- bare monoclinic HfO2(001), surface O atom (bonded to 2 Hf; 0.1 Å below the adsorbate-free surface's top heavy atom) beside intact adsorbed RuCp2, coverage 0.95 per nm²: r2SCAN ΔSCF on r2SCAN+rVV10 geometries (remark: its lab check passed, but had no case like this; the surface is metastable, as it has a lower form; a bond of the surface opens) BE(O 1s) relative to E<sub>vac</sub> of the surface prior to adsorption (single-line experimental calibration) 534.84 eV, O 1s binding energy shift relative to the substrate peak -1.21 eV, ΔBE_initial(O 1s) vs. substrate peak -1.15 eV, final-state (screening) contribution to the O 1s binding energy shift from the substrate line -0.06 eV
- hydroxylated α-Al2O3(0001), with 5.1 terminal OH and 5.1 bridging OH per nm², O atom (bonded to H and C, and to Al of the surface; donating an H bond to O) of intact adsorbed EtOH, coverage 0.73 per nm²: HSE06 ΔSCF on r2SCAN+rVV10 geometries (remark: a bond of the surface opens) BE(O 1s) relative to E<sub>vac</sub> of the surface prior to adsorption (single-line experimental calibration) 539.98 eV, O 1s binding energy shift relative to the substrate peak 3.49 eV